Task: estimate the PBEsol result for a lone rhodium atom adsorbed on the (331) plane of its own fcc crystal (Rh) (unreconstructed surface, larger 180-site supercell) (remark: not checked against measurements).
Answer: formation energy (against the bulk) 0.62 eV

Task: estimate the RPBE//rev-vdW-DF2 result for Ni(tmeda)(C2H4)Cl adsorbed on Ni(111) (tmeda: tetramethylethylenediamine) (remark: the same calculation in rev-vdW-DF2 missed its lab check; some starts fell apart, so it may be short-lived).
Answer: formation energy (against Ni(s), CH4(g), NH3(g), HCl(g) and H2(g)) 9.47 eV

Task: estimate the r²SCAN result for low-density amorphous InGaZnO4 (mass density 5.24 g/cm³) containing an F_i defect (site of a twofold-coordinated fluoride anion at charge -1, F–Zn distances of 2.00 and 2.03 Å, Fermi energy at the conduction band edge, with respect to ½F2) (remark: a learned potential made the glass; not checked against measurements; one site in one model).
Answer: formation energy (charge -1) -3.30 eV

Task: estimate the HISS result for interstitial molecular N2 in amorphous In-Ga-Zn-O with In:Ga:Zn of 2:2:1 (cavity-adjacent position occupied in the 0 charge state by molecular N2, both N atoms uncoordinated by metal, εF at the CBM, chemical potential taken from N2 gas) (remark: a learned potential made the glass; not checked against measurements; without dispersion; one site in one model).
Answer: formation energy (charge 0) 1.27 eV

Task: estimate the rev-vdW-DF2 result for CNH adspecies on the Si termination of NbSi2(10-12) (remark: this method missed its lab check).
Answer: formation energy (against CH4(g), NH3(g) and H2(g)) 1.17 eV

Task: estimate the HISS result for one Cl atom replacing one O atom in amorphous In-Zn oxide (In:Zn atomic ratio 2:1) (fourfold oxygen site, In–O bonds of 2.10, 2.18, 2.26 and 2.26 Å before substitution, εF at the CBM, ½Cl2 and ½O2 as references) (remark: a learned potential made the glass; not checked against measurements; one site in one model; the ion has left its site, so it's more like an interstitial near a neutral vacancy).
Answer: formation energy (charge -1) 2.81 eV

Task: estimate the RPBE//rev-vdW-DF2 result for C_ad on Co(0001) (remark: the same calculation in rev-vdW-DF2 missed its lab check).
Answer: formation energy (against CH4(g) and H2(g)) 2.35 eV

Q: What does rev-vdW-DF2 give for CH3CH adsorbed on Si-terminated hexagonal MoSi2(10-11) (remark: this method missed its lab check)?
A: The formation energy (against CH4(g) and H2(g)) is 0.97 eV.

Task: estimate the optB88-vdW//rev-vdW-DF2 result for adsorbed C2 on Mo(111) (remark: the same calculation in rev-vdW-DF2 missed its lab check).
Answer: formation energy (against CH4(g) and H2(g)) 1.65 eV

Q: What does optB88-vdW//rev-vdW-DF2 give for atomic Ir adsorbed on Ir(211) precovered with 7.3 CO per nm² (1.09 nm² cell) (remark: the same calculation in rev-vdW-DF2 missed its lab check on clean surfaces; the layer has a lower arrangement that the search missed)?
A: The formation energy (against Ir(s)) is 0.76 eV and the change in adsorption energy from the clean surface (positive if weaker) is 0.27 eV.

Task: estimate the DD-PBE0 result for interstitial molecular O2 in amorphous In-Ga-Zn-O with In:Ga:Zn of 2:3:1 (next to a cavity, relaxed structure at charge 0: triplet-state O2, first O not metal-bound, second O bound to Zn at 2.21 Å, EF = EC, O2 gas reference) (remark: a learned potential made the glass; not checked against measurements, and a related check on crystals missed; without dispersion; one site in one model).
Answer: formation energy (charge 0) 1.88 eV, formation energy (charge -1) 0.20 eV and formation energy (charge -2) -0.74 eV

Task: estimate the DD-PBE0 result for Cl interstitial in amorphous In-Ga-O (In:Ga = 3:1) (for EF at the CB minimum and ½Cl2 as the reservoir, at the position where Cl settles at charge -1 as chloride, with bond distances to In of 2.43, 2.67 and 2.69 Å) (remark: a learned potential made the glass; not checked against measurements; one site in one model; includes a lasting rearrangement of the glass).
Answer: formation energy (charge -1) -0.08 eV